Computed values

Within PBE-D3(BJ), SiO2 (framework type CAN) at T = 355 K and p = 3 bar is found to have a framework energy relative to the quartz phase of 10.4 kJ/mol per T.